{"formula": "low-density a-InGaZnO4 model with ρ = 5.24 g·cm⁻³", "case": "O atom (bonded to 1 In, 1 Ga and 1 Zn at 1.83 to 2.30 Å), non-defective cell, melt-quench realization 5", "xc": "r2SCAN with semicore states", "remark": "such values missed their lab check; a learned potential made the glass", "quadrupole coupling C_Q of ¹⁷O [MHz]": 4.46}
{"formula": "amorphous Ga2O3", "case": "O atom (bonded to 3 Ga; to 4 Ga without the defect; 2.45 Å from the defect) at interstitial H (charge -1; as H on metal; nearest metals Ga at 1.6 Å, Ga at 1.7 Å, Ga at 2.5 Å, Ga at 2.6 Å and Ga at 3.2 Å)", "xc": "HSE06 on r2SCAN geometries", "remark": "such values missed their lab check; a learned potential made the glass; usually not the lowest form at this charge", "quadrupole coupling C_Q of ¹⁷O [MHz]": 4.46}
{"formula": "amorphous In-Ga-Zn oxide (In:Ga:Zn = 2:1:1)", "case": "O atom (bonded to 3 In; 3.68 Å from the defect) at an O vacancy holding two H (charge +2; as one H on metal and a hydroxyl; the missing O was bonded to 3 In and 1 Zn; nearest metals Zn at 1.8 Å, In at 2.1 Å, In at 2.4 Å, In at 2.4 Å and Ga at 3.8 Å)", "xc": "LAK on r2SCAN geometries", "remark": "such values missed their lab check; a learned potential made the glass", "quadrupole coupling C_Q of ¹⁷O [MHz]": 3.02}
{"formula": "a-InGaZnO (In:Ga:Zn = 4:2:3)", "case": "O atom (bonded to 3 In; 3.15 Å from the defect) at an O vacancy holding one H (charge -1; as H on metal; the missing O was bonded to 2 In and 1 Zn; nearest metals In at 1.7 Å, In at 2.1 Å, Zn at 2.1 Å, In at 3.4 Å and In at 3.5 Å)", "xc": "LAK on r2SCAN geometries", "remark": "such values missed their lab check; a learned potential made the glass; metals trap two of the electrons, and in HSE06 such forms are almost never as stable as charge +1; the sign means little, as η is near 1", "quadrupole coupling C_Q of ¹⁷O [MHz]": 3.14}
{"formula": "a-InGaZnO (In:Ga:Zn = 4:1:1)", "case": "O atom (bonded to 2 Ga and 1 Zn; 3.63 Å from the defect) at interstitial H (charge -1; as H on metal; nearest metals Zn at 1.7 Å, Ga at 1.7 Å, Zn at 2.3 Å, Zn at 2.7 Å and Ga at 3.1 Å)", "xc": "r²SCAN", "remark": "such values missed their lab check; a learned potential made the glass; usually not the lowest form at this charge", "quadrupole coupling C_Q of ¹⁷O [MHz]": 5.58, "field-gradient asymmetry η": 0.37}
{"formula": "amorphous indium-gallium oxide (3:1 In:Ga)", "case": "O atom (bonded to 2 In and 1 Ga at 1.82 to 2.22 Å), non-defective cell, melt-quench realization 4", "xc": "r2SCAN with semicore states", "remark": "such values missed their lab check; a learned potential made the glass", "quadrupole coupling C_Q of ¹⁷O [MHz]": 3.71}
{"formula": "a-InGaZnO (In:Ga:Zn = 5:1:6)", "case": "O atom (bonded to 3 In and 1 Zn at 1.98 to 2.28 Å), non-defective cell, melt-quench realization 3", "xc": "LAK on r2SCAN geometries", "remark": "such values missed their lab check; a learned potential made the glass", "quadrupole coupling C_Q of ¹⁷O [MHz]": 2.80}
{"formula": "amorphous In-Ga-Zn oxide (In:Ga:Zn = 1:2:1)", "case": "O atom (bonded to 2 In, 1 Ga and 1 Zn; to 1 In, 1 Ga and 1 Zn without the defect; 2.58 Å from the defect) at an O vacancy holding two H (charge +2; as one H on metal and a hydroxyl; the missing O was bonded to 2 In, 1 Ga and 1 Zn; nearest metals Zn at 2.0 Å, Ga at 2.1 Å, In at 2.5 Å, In at 2.9 Å and Ga at 3.2 Å)", "xc": "HSE06 on r2SCAN geometries", "remark": "such values missed their lab check; a learned potential made the glass", "quadrupole coupling C_Q of ¹⁷O [MHz]": 1.73}
{"formula": "amorphous gallium-zinc oxide (5:1 Ga:Zn)", "case": "O atom (bonded to 3 Ga; 3.38 Å from the defect) at an O vacancy holding one H (charge -1; as H on metal; the missing O was bonded to 3 Ga; nearest metals Ga at 1.6 Å, Ga at 1.8 Å, Ga at 2.1 Å, Ga at 3.4 Å and Ga at 3.4 Å)", "xc": "HSE06 on r2SCAN geometries", "remark": "such values missed their lab check; a learned potential made the glass; metals trap two of the electrons, and in HSE06 such forms are almost never as stable as charge +1", "quadrupole coupling C_Q of ¹⁷O [MHz]": 5.96}
{"formula": "a-InGaZnO (In:Ga:Zn = 1:1:2)", "case": "O atom (bonded to 2 Ga and 1 Zn; 3.53 Å from the defect) at interstitial H (charge -1; as a hydroxyl; nearest metals Zn at 2.4 Å, Zn at 2.5 Å, In at 2.7 Å, Zn at 2.8 Å and Zn at 3.3 Å)", "xc": "r²SCAN", "remark": "such values missed their lab check; a learned potential made the glass; metals trap two of the electrons, and in HSE06 such forms are almost never as stable as charge +1; includes a lasting rearrangement of the glass", "quadrupole coupling C_Q of ¹⁷O [MHz]": 3.14, "field-gradient asymmetry η": 0.83}
{"formula": "amorphous gallium-zinc oxide (1:5 Ga:Zn)", "case": "O atom (neighbours Zn at 1.90 Å (which has 4 O), Zn at 1.91 Å (4 O), Zn at 1.93 Å (4 O); 2.64 Å from the defect) at interstitial H (charge -1; as H on metal; nearest metals Zn at 1.6 Å, Zn at 1.7 Å, Zn at 2.2 Å, Zn at 2.8 Å and Zn at 3.2 Å)", "xc": "HSE06 on r2SCAN geometries", "remark": "such values missed their lab check; a learned potential made the glass; usually not the lowest form at this charge; includes a lasting rearrangement of the glass", "quadrupole coupling C_Q of ¹⁷O [MHz]": 4.92, "field-gradient asymmetry η": 0.49}
{"formula": "amorphous In-Ga-Zn oxide (In:Ga:Zn = 1:1:4)", "case": "O atom (bonded to 2 Ga and 2 Zn; 2.52 Å from the defect) at an O vacancy holding two H (charge 0; as two H on metals; the missing O was bonded to 2 Ga and 1 Zn; nearest metals Zn at 1.9 Å, Ga at 1.9 Å, Ga at 2.1 Å, Ga at 3.0 Å and Ga at 3.1 Å)", "xc": "HSE06 on r2SCAN geometries", "remark": "such values missed their lab check; a learned potential made the glass; includes a lasting rearrangement of the glass; the sign means little, as η is near 1", "quadrupole coupling C_Q of ¹⁷O [MHz]": -2.40}
{"formula": "a-InGaZnO (In:Ga:Zn = 1:3:2)", "case": "O atom (bonded to 1 In, 1 Ga and 1 Zn; 3.07 Å from the defect) at an O vacancy holding one H (charge -1; as H on metal; the missing O was bonded to 1 In and 2 Ga; nearest metals Ga at 1.5 Å, Ga at 1.7 Å, In at 2.7 Å, Zn at 3.1 Å and In at 3.5 Å)", "xc": "LAK on r2SCAN geometries", "remark": "such values missed their lab check; a learned potential made the glass; metals trap two of the electrons, and in HSE06 such forms are almost never as stable as charge +1", "quadrupole coupling C_Q of ¹⁷O [MHz]": 4.87}
{"formula": "a-InGaZnO (In:Ga:Zn = 2:1:2)", "case": "O atom (bonded to 2 In and 2 Ga at 1.92 to 2.44 Å), non-defective cell, melt-quench realization 1", "xc": "r²SCAN", "remark": "such values missed their lab check; a learned potential made the glass", "quadrupole coupling C_Q of ¹⁷O [MHz]": 2.63, "field-gradient asymmetry η": 0.47}
{"formula": "a-InGaZnO (In:Ga:Zn = 10:1:1)", "case": "O atom (bonded to 4 In at 2.10 to 2.41 Å), non-defective cell, melt-quench realization 1", "xc": "r2SCAN with semicore states", "remark": "such values missed their lab check; a learned potential made the glass", "quadrupole coupling C_Q of ¹⁷O [MHz]": 2.57}
{"formula": "amorphous In-Zn oxide (In:Zn = 1:3)", "case": "O atom (bonded to 4 Zn at 1.98 to 2.10 Å), defect-free, quenched sample 2", "xc": "r²SCAN", "remark": "such values missed their lab check; a learned potential made the glass", "quadrupole coupling C_Q of ¹⁷O [MHz]": 5.19, "field-gradient asymmetry η": 0.07}